Simulation summary

[PET-OMat-S (machine-learned potential)] La5PAs4 [Immm, orthorhombic]: ΔHf = -1.56 eV atom⁻¹
[optPBE-vdW] Mg2Nb2O7 [C2/m, monoclinic] (remark: doubtful: it includes the strain energy of another functional's geometry): ΔHf = -2.96 eV atom⁻¹
[optB86b-vdW] Mg5Rh4Ga2 [P-1, triclinic] (remark: doubtful: it includes the strain energy of another functional's geometry): ΔHf = -0.50 eV atom⁻¹
[r²SCAN] CdHgS2 [R3m] (remark: doubtful): ΔHf = -0.49 eV atom⁻¹
[SevenNet-l3i5 (machine-learned potential)] Zr4NiP [P4/mcc, tetragonal]: ΔHf = -0.64 eV atom⁻¹
[r²SCAN] TaGa2Al [I4/mmm, tetragonal]: ΔHf = -0.23 eV atom⁻¹
[r²SCAN] Sr3ZnIn [Cmcm, orthorhombic] (remark: doubtful: it includes the strain energy of another functional's geometry): ΔHf = -0.30 eV atom⁻¹
[GGA-PBEsol] La3YCu4S4Te4 [P1, triclinic]: ΔHf = -1.30 eV atom⁻¹
[r²SCAN] Ca3Mg4 [P6_3/m, hexagonal]: ΔHf = -0.02 eV atom⁻¹
[r²SCAN+rVV10] Sc4RuAg3 [P4/mmm, tetragonal]: ΔHf = -0.40 eV atom⁻¹
[r²SCAN] AgCu4 [I4/mmm, tetragonal]: ΔHf = 0.07 eV atom⁻¹
[SevenNet-0 (machine-learned potential)] CaPdO3 [P6_322, hexagonal]: ΔHf = -1.45 eV atom⁻¹
[MACE-MPA-0 (machine-learned potential)] GeCr2VSe6 [R3]: ΔHf = -0.43 eV atom⁻¹
[r²SCAN+SOC] Y2Pt6Si [C2/m, monoclinic] (remark: doubtful: it includes the strain energy of another functional's geometry): ΔHf = -1.11 eV atom⁻¹
[r²SCAN+D3(BJ)-ATM] Ag2AuGaF6 [C2/m, monoclinic] (remark: doubtful: it includes the strain energy of another functional's geometry): ΔHf = -1.77 eV atom⁻¹
[MS-PBEl] Cd2I3Br [Pm, monoclinic] (remark: doubtful: it includes the strain energy of another functional's geometry): ΔHf = -0.65 eV atom⁻¹
[PET-OMat-S (machine-learned potential)] Ru2Si [Pnma, orthorhombic]: ΔHf = -0.38 eV atom⁻¹
[OFR2] Mg7In2 [P-31m, trigonal] (remark: doubtful: it includes the strain energy of another functional's geometry): ΔHf = -0.04 eV atom⁻¹
[rVV10] Mo2SeTe3 [P2/m, monoclinic]: ΔHf = -0.27 eV atom⁻¹
[mBEEF] Ag2Rh2Pt5 [Imm2, orthorhombic]: ΔHf = 0.11 eV atom⁻¹
[HSE] Ta3Mo4 [R-3m, rhombohedral] (remark: doubtful: it includes the strain energy of another functional's geometry): ΔHf = -0.22 eV atom⁻¹
[N12] Ru8SiGe7 [R3, rhombohedral] (remark: doubtful: it includes the strain energy of another functional's geometry): ΔHf = -0.52 eV atom⁻¹
[HSE] BaCuGa3 [I4mm] (remark: doubtful: it includes the strain energy of another functional's geometry): ΔHf = -0.37 eV atom⁻¹
[GGA-PBEsol] Sn2GeSiO8 [P2/m, monoclinic]: ΔHf = -1.91 eV atom⁻¹
[PET-OMat-S (machine-learned potential)] In4GeS3 [Pmmn, orthorhombic] (remark: doubtful: it relaxed to a cell whose proportions differ from the given one's by over 8%): ΔHf = -0.32 eV atom⁻¹
[r²SCAN] Y3Cu2Zn4 [C2/m, monoclinic]: ΔHf = -0.37 eV atom⁻¹
[PBEsol+D3] Ga7AlP4As4 [P3m1, trigonal]: ΔHf = -0.35 eV atom⁻¹
[r²SCAN] In4Sn3O12 [P1, triclinic]: ΔHf = -1.85 eV atom⁻¹
[r²SCAN+rVV10] Zr2AgIn [P4/mmm]: ΔHf = -0.25 eV atom⁻¹
[GGA-PBEsol] BaAgGaGe2 [I-4m2, tetragonal]: ΔHf = -0.40 eV atom⁻¹
[r²SCAN] Co21NiPt2 [Immm, orthorhombic]: ΔHf = -0.03 eV atom⁻¹
[GGA-PBEsol] SrSnS2F [P4/nmm]: ΔHf = -1.83 eV atom⁻¹